formula, space group, theory, remark, ΔE_mix vs. R3̄m Ba₄ZrRu₃O₁₂ and R3̄m Ba₄ZrTa₃O₁₂ [meV per atom]
rhombohedral Ba₄ZrTaRu₂O₁₂, R3̄m, MACE-MPA-0 (machine-learned potential), doubtful: the cell and its end members may not have kept one structure, -47.66